1. Al3PAs2 (P3m1), -1.2% biaxial strain in the (0001) plane: PET-OMAD-S (machine-learned potential) atomic volume 21.7 Å^3/atom
2. zinc-blende titanium carbide: WC bulk modulus B_0 174 GPa [expt.: TiC (NaCl structure, Fm-3m): bulk modulus 242 GPa (from elastic constants)]